{"formula": "AlBiO3", "sg": "R3m", "case": "+2.4% biaxial strain in (0001), no Poisson relaxation", "xc": "LDA", "energy relative to the unstrained structure [meV per atom]": 16.09, "avg. in-plane stress (+ = tension) [GPa]": 9.472}
{"formula": "ordered Hf0.25Ti0.75O2", "sg": "C222", "case": "biaxially strained by +1.5% in the (010) plane", "xc": "MACE-MPA-0+D3(BJ) (machine-learned potential)", "energy relative to the unstrained structure [meV per atom]": 4.625, "avg. in-plane stress (+ = tension) [GPa]": 4.082}